Relaxed structures from a DFT study of these cases:
- Rh in place of one Ta atom 1.3 Å below the Al-terminated Al3Ta(110) surface
- Rh in place of one Ta atom 4.0 Å below the Al-terminated Al3Ta(110) surface

They can include metastable forms, forms that only their symmetry keeps from distorting, and reference structures, such as a clean host or a free molecule. Many lattices were held, and may come from another functional. Learned potentials proposed many of the starting structures, and made any amorphous part.

A slab (42 Al, 1 Rh and 11 Ta atoms), relaxed in rev-vdW-DF2 with the first 18 atoms held:
54
Lattice="8.5481 0 0 -4.2741 8.1571 0 0 0 24.4" pbc="T T F"
Al 2.137 1.359 5.5
Al 6.411 1.359 5.5
Al -2.137 4.079 5.5
Al 2.137 4.079 5.5
Al -2.137 6.798 5.5
Al 2.137 6.798 5.5
Ta 0 0 6.859
Al 4.274 0 6.859
Al 0 2.719 6.859
Ta 4.274 2.719 6.859
Ta 0 5.438 6.859
Al 4.274 5.438 6.859
Al 2.137 1.359 8.219
Al 6.411 1.359 8.219
Al -2.137 4.079 8.219
Al 2.137 4.079 8.219
Al -2.137 6.798 8.219
Al 2.137 6.798 8.219
Ta 4.274 0 9.601
Ta 0 2.718 9.601
Al 4.274 2.722 9.583
Al 0 5.438 9.599
Ta 4.274 5.438 9.603
Al 4.274 8.154 9.583
Al 2.137 1.359 10.936
Al 6.411 1.359 10.936
Al 2.146 4.079 10.954
Al 6.402 4.079 10.954
Al -2.146 6.797 10.954
Al 2.146 6.797 10.954
Ta 0 0.004 12.284
Al 4.274 0.001 12.304
Al 0 2.717 12.303
Ta 4.274 2.714 12.284
Ta 0 5.438 12.332
Al 4.274 5.437 12.333
Al 2.137 1.359 13.634
Al 6.411 1.359 13.634
Al 2.143 4.065 13.669
Al 6.405 4.065 13.67
Al -2.143 6.81 13.67
Al 2.143 6.81 13.67
Rh 4.274 5.438 14.785
Ta 4.274 0.005 14.97
Ta 0 2.714 14.97
Al 4.273 2.784 15.225
Al 0 5.438 15.217
Al 4.274 8.092 15.225
Al 2.136 1.36 16.265
Al 6.41 1.36 16.266
Al -2.087 4.113 16.402
Al 2.088 4.114 16.401
Al -2.087 6.763 16.402
Al 2.087 6.763 16.402

A slab (42 Al, 1 Rh and 11 Ta atoms), relaxed in rev-vdW-DF2 with the first 18 atoms held:
54
Lattice="8.5481 0 0 -4.2741 8.1571 0 0 0 24.4" pbc="T T F"
Al 2.137 1.359 5.5
Al 6.411 1.359 5.5
Al -2.137 4.079 5.5
Al 2.137 4.079 5.5
Al -2.137 6.798 5.5
Al 2.137 6.798 5.5
Ta 0 0 6.859
Al 4.274 0 6.859
Al 0 2.719 6.859
Ta 4.274 2.719 6.859
Ta 0 5.438 6.859
Al 4.274 5.438 6.859
Al 2.137 1.359 8.219
Al 6.411 1.359 8.219
Al -2.137 4.079 8.219
Al 2.137 4.079 8.219
Al -2.137 6.798 8.219
Al 2.137 6.798 8.219
Al 0 0 9.596
Ta 4.274 -0.001 9.632
Ta 0 2.726 9.608
Al 4.274 2.725 9.589
Al 0 5.431 9.589
Ta 4.274 5.43 9.609
Al 2.131 1.368 10.923
Al 6.417 1.368 10.923
Al -2.144 6.787 10.924
Al 2.143 6.787 10.924
Al -2.137 4.078 10.954
Al 2.137 4.078 10.954
Rh 4.274 8.15 12.108
Ta 4.274 2.696 12.311
Ta 0 5.458 12.311
Al 0 8.155 12.301
Al 0 2.639 12.359
Al 4.274 5.512 12.36
Al -2.138 4.078 13.65
Al 2.137 4.078 13.65
Al 2.11 1.361 13.653
Al 6.438 1.361 13.653
Al -2.164 6.795 13.653
Al 2.164 6.795 13.653
Ta 4.274 0.001 14.96
Ta 0 2.767 15.075
Ta 4.274 5.39 15.073
Al 0 0 15.178
Al 4.274 2.697 15.242
Al 0 5.46 15.239
Al 2.12 1.34 16.29
Al 6.427 1.34 16.29
Al -2.137 4.079 16.285
Al 2.137 4.079 16.285
Al -2.154 6.818 16.291
Al 2.155 6.818 16.291
